| crystal | space group | case | functional | remark | result |
|---|---|---|---|---|---|
| monoclinic gallium oxide | - | P-on-O substitution (P(O)), three-coordinate oxygen site (two Ga_tet neighbors), defect charge +1, P relaxed off-center, electron–phonon scattering not included, 1 × 10²⁰ defects per cm³ | PBEsol (partly with r²SCAN force constants) + T-matrix and Boltzmann transport | the same calculation in r2SCAN missed its lab check on dopants that give free carriers; the defect's scattering is probably a little low; the longest shear waves are probably too slow | average phonon-defect scattering rate at 1 THz 0.43 ns⁻¹ |
| zinc-blende GaAs | F-43m | interstitial H, charge -1, no free-carrier scattering, 1e20 defects/cm³ | HSE06 (partly with r²SCAN force constants) + T-matrix and Boltzmann transport | the same calculation in r2SCAN missed its lab check on dopants that give free carriers; the defect's scattering is probably a little low; from a small supercell, whose images affect the defect strongly | average phonon-defect scattering rate at 0.5 THz 0.038 ns⁻¹; average phonon-defect scattering rate at 1 THz 0.90 ns⁻¹; average phonon-defect scattering rate at 1.5 THz 17 ns⁻¹; average phonon-defect scattering rate at 2 THz 79 ns⁻¹; average phonon-defect scattering rate at 3 THz 42 ns⁻¹; average phonon-defect scattering rate at 4 THz 96 ns⁻¹ |
| gallium antimonide | - | P-on-Ga substitution (P(Ga)), N_defect = 1E+20 cm-3, zero defect charge | HSE06 (partly with r²SCAN force constants) + T-matrix and Boltzmann transport | the same calculation in r2SCAN missed its lab check; rough, as its electronic state depends on the k-points; the force constants are rough | average phonon-defect scattering rate at 0.5 THz 1.3 ns⁻¹; average phonon-defect scattering rate at 1 THz 73 ns⁻¹; average phonon-defect scattering rate at 1.5 THz 120 ns⁻¹; average phonon-defect scattering rate at 2 THz 51 ns⁻¹; average phonon-defect scattering rate at 3 THz 11 ns⁻¹ |
| gallium nitride | - | Y-on-Ga substitution (Y(Ga)), N_defect = 1E+20 cm-3, zero defect charge | HSE06 (partly with r²SCAN force constants) + T-matrix and Boltzmann transport | the same calculation in r2SCAN missed its lab check; from a small supercell, whose images affect the defect strongly | average phonon-defect scattering rate at 1 THz 0.18 ns⁻¹; average phonon-defect scattering rate at 1.5 THz 1.0 ns⁻¹; average phonon-defect scattering rate at 2 THz 4.4 ns⁻¹; average phonon-defect scattering rate at 3 THz 81 ns⁻¹; average phonon-defect scattering rate at 4 THz 93 ns⁻¹; average phonon-defect scattering rate at 6 THz 29 ns⁻¹ |